Computed values

[DFT-r2SCAN] hexagonal Hf36Si17C18Sb [P-6m2, hexagonal]: net magnetic moment = 0.00 μB per atom
[derived from HSE06, and from the study of self-trapping (r2SCAN, with the carrier's self-interaction removed), with any spin-orbit correction] rhombohedral ScInF6 [R-3, rhombohedral]: calculated band gap, with any spin-orbit shift, less the depth of the self-trapped hole's level = 3.90 eV
[DFT-r2SCAN] monoclinic Zn5Al2S8 [C2, monoclinic]: net magnetic moment = 0.00 μB per atom
[r2SCAN+rVV10] ferroelectric LiTaO3 [R3c]: calculated band gap = 4.38 eV [expt.: band gap = 4.8 eV]
[the study of a defect in HSE06 (with r2SCAN+rVV10's lattice and size correction)] triclinic ReTe2 [P-1, triclinic], Tc in an interstitial position: defect's donor level by HSE06, below the conduction-band bottom = 0.46 eV, defect's acceptor level by HSE06, above the valence-band top = 0.77 eV, defect's deepest level by HSE06, from the nearer band edge = 0.40 eV
[vdW-DF-cx] rhombohedral Sn2P2S6 [R-3, rhombohedral]: net magnetic moment = 0.00 μB per atom
[r2SCAN+rVV10] orthorhombic Ca3InSn3 [Imm2, orthorhombic]: volume = 29.9 Å³ per atom
[the study of a defect (r2SCAN, along one configuration coordinate)] beta-YF3, O-on-F substitution: defect's Huang-Rhys factor = 46.1, room-temperature width of the acceptor's emission band = 0.79 eV
[DFT-r2SCAN] tetragonal Co4Ni [I4/m, tetragonal], (120) facet: surface energy = 2.60 J/m²
[DFT-PBEsol] rhombohedral Ti4CN3 [R-3m, rhombohedral], (01-18) facet: work function = 3.21 eV
[r2SCAN+rVV10] LiInS2 [Pna21]: density = 3.43 g/cm³, energy above competing phases = -48 meV/atom, cohesive energy = 3.72 eV/atom [expt.: density = 3.54 g/cm³ (orthorhombic)]
[DFT-r2SCAN] orthorhombic TiMo [Cmmm, orthorhombic]: density = 7.55 g/cm³, energy above competing phases = 55 meV/atom, cohesive energy = 5.22 eV/atom, states at Fermi level = 1.09 per eV per atom
[DFT-r2SCAN] monoclinic Gd4CCl5 [C2/m, monoclinic] (remark: the magnetic order is undecided): net magnetic moment = 1.49 μB per atom
[DFT-HSE06] ZnHfO3 [R-3]: calculated band gap = 5.74 eV
[DFT-r2SCAN] triclinic Bi25O38 [P1, triclinic]: calculated band gap with spin-orbit coupling = 0.78 eV
[DFT-r2SCAN] Ca2Sn3O8 [C2/m]: volume = 13.9 Å³ per atom